At the ωB97M-V//ωB97X-D3(BJ) level, gaseous TaCl5(SMe2) (name: pentachloro(dimethyl sulfide)tantalum) (remark: not checked against measurements) shows a vertical ionization energy of 10.06 eV, a vertical electron affinity of 2.17 eV, an adiabatic electron affinity of 2.51 eV and an anion vertical detachment energy of 2.81 eV. At the r²SCAN+rVV10 level, wurtzite-type AlN doped with hafnium on 2.08% of the cation sites and carbon on 2.08% of the anion sites (relaxed lattice parameters and positions (zero stress), one Al$_{47}$HfCN$_{47}$ SQS, no configurational averaging) shows a volume per cation site of 20.95 Å³, a c/a ratio of 1.591 and a mean internal parameter u of 0.3840. At the optB86b-vdW level, a 4-layer stack of H-MoTe2 in AbA BaB AcA CaC stacking (atomic planes listed from the bottom, A/B/C for anions and a/b/c for cations) (remark: not checked against measurements) shows a lattice constant (fixed at the lone layer's) of 3.518 Å, an interlayer binding energy (per interface) of 25.73 meV/Å², an electrostatic potential step (vacuum above minus below) of -56.6 mV and an out-of-plane 2D polarization (positive upward) of -0.501 pC/m. According to rev-vdW-DF2//r²SCAN+rVV10, the reaction I(g) → I(surface) on initially unpassivated silver (111) surface with iodine adsorbed to an areal density of 6.9 atoms/nm² (0.86 nm² slab cell) (remark: r2SCAN+rVV10 missed its lab check; a rebuilt layer, which a real surface needn't reach) has a mean reaction energy (from zero up to this coverage) of -2.27 eV. At the RPBE-D3//r²SCAN+rVV10 level, the CF$_{4}$/wurtzite ZnO(10$\bar{1}$0) adsorption system, fluorinated surface with 11.9 fluorine atoms/nm² (intact molecule, surface coverage 0.75 nm^-2) (remark: not checked against measurements; the surface is metastable, as it has a lower form) shows an adsorption energy (negative if bound) of -0.13 eV. At the r²SCAN on HSE06 geometries level, F on O's site next to N on O's site in β-Ga2O3 (space group C2/m) (charge +1, spin 1/2, on the O site with 3 Ga at a mean 1.91 Å and the O site with 3 Ga at a mean 1.87 Å, about C1 symmetry, nucleus: F with 2 Ga at 1.92 to 2.17 Å, part of the defect, 2.89 Å from the atom with the most spin) (remark: in a test radical the isotropic part was over 25% off the all-electron value) shows an isotropic ¹⁹F hyperfine coupling a of -5.34 MHz and an axial ¹⁹F hyperfine coupling b (A∥ = a + 2b) of 6.31 MHz. According to r²SCAN+rVV10, B on Se's site in free-standing monolayer InSe (remark: such values missed their lab check) has a transition level above valence band (0/-1) of 1.16 eV, a transition level below conduction band (0/-1) of 0.91 eV and a transition level relative to the vacuum level (0/-1) of -5.11 eV. At the rev-vdW-DF2//r²SCAN+rVV10 level, SiH2Cl2 adsorbed on bare β-Si3N4(0001) (coverage 0.67 per nm², reacted: split into SiH2Cl (on N and Si) and Cl (on Si), 1 Si-Cl bond opened) (remark: not checked against measurements; the surface is metastable, as it has a lower form; other products may be lower) shows a reactive adsorption energy from the gas (negative if exothermic) of -3.69 eV. According to PBEsol, La,Al-codoped m-ZrO$_{2}$ (P21/c), 6.25% La and 6.25% Al per cation site, compensating V_O on 3.12% of O sites (relaxed lattice parameters and positions (zero stress), one Zr$_{28}$La$_{2}$Al$_{2}$O$_{62}$ SQS, no configurational averaging) (remark: not checked against measurements; the polar phase is strongly distorted) has an energy relative to the polar Pca21 phase of -28.5 meV per formula unit. According to PBEsol ΔSCF on r²SCAN+rVV10 geometries, an N atom (in C6H20HfN3O3Sn; bonded to 2 C, Sn and Hf) of the adsorbed product of the step Hf-O-H* + Sn(NMe2)4 → Hf-O-Sn(NMe2)3* + HNMe2 (earlier: HfCl4 binds at O-H and loses Cl as HCl, then H2O replaces the grafted group's Cl with OH, releasing HCl (three times)) on α-cristobalite SiO$_{2}$(101) surface with 4.9 single silanol groups per nm² (θ = 0.61 nm⁻²) (remark: not checked against measurements; the product may have lower forms) has a core-level N 1s binding-energy shift (relative to N bonded to 2 C and Sn in gaseous Sn(NMe2)4) of 1.18 eV. At the r²SCAN+rVV10 on rescaled r²SCAN geometries level, TiC (space group Fm$\bar{3}$m, #225) shows a formation energy of -1.05 eV per atom. As measured, TiC (Fm-3m) has a formation enthalpy of -0.952 eV/atom (cubic face-centered). According to LAK on r²SCAN geometries, an O atom (bonded to 2 In and 1 Ga; 2.02 Å from the defect) at an O vacancy (charge +2; the missing O was bonded to 1 In, 1 Ga and 1 Zn; nearest metals In at 2.2 Å, Zn at 2.2 Å, Ga at 2.8 Å, Zn at 3.1 Å and In at 3.5 Å) in amorphous InGaZnO4 of low density (5.24 g/cm³) (remark: such values missed their lab check; a learned potential made the glass; includes a lasting rearrangement of the glass) has a quadrupole coupling C_Q of ¹⁷O of 5.48 MHz.